Calculated properties

## BiMg2IrO8 (space group Cmmm), at 300 K
r²SCAN results
lattice thermal conductivity (a): 10 W/(m K)
lattice thermal conductivity (b): 8.8 W/(m K)
lattice thermal conductivity (c): 19 W/(m K)

## AlB2-type tantalum diboride (space group P6/mmm, No. 191)
r²SCAN results
superconducting temperature at other mu star (0.10): 18 K
superconducting temperature at other mu star (0.16): 12 K

## Ba2CuZn2P3 (space group P63/mmc)
r²SCAN results
electronic permittivity: 10.9
ionic permittivity: 9.04
refractive index: 3.30
birefringence: 0.270
reflectance below the gap: 0.286
electronic polarisability: 33.1 Å³ per formula unit

## MgPdO3 (space group R3c, No. 161)
r²SCAN results
spontaneous polarisation: 58.5 μC/cm²
switching barrier upper bound: 139 meV/atom
polar well depth upper bound: 139 meV/atom
ideal switching field upper bound: 58.3 MV/cm
non-polar reference's energy above the crystal: 139 meV/atom

## Ag2SiS3 (space group Cmc21)
r²SCAN results
highest polar longitudinal frequency: 602 cm-1

## Cd2SiO4 (cadmium orthosilicate) (space group Fddd, No. 70), at 300 K
r²SCAN results
frequency below which heat is carried in 100 nm grains (50%): 64 cm-1
frequency below which heat is carried in 100 nm grains (90%): 228 cm-1

## Ca2Fe2O5 (dicalcium ferrite) (space group Pnma, No. 62), at 600 K
r2SCAN+U results
frequency below which heat is carried (50%): 60 cm-1
frequency below which heat is carried (90%): 324 cm-1

## Cd2Si2AsP3 (space group C2, No. 5), at 300 K
r²SCAN results
lattice thermal conductivity: 10 W/(m K)
isotopically pure lattice thermal conductivity: 10 W/(m K)
lattice thermal conductivity in 100 nm grains: 3.2 W/(m K)
lattice thermal diffusivity: 6.1 mm²/s
isochoric heat capacity: 1.64 MJ/(m³ K)
heat capacity weighted anharmonic linewidth percent of frequency: 0.94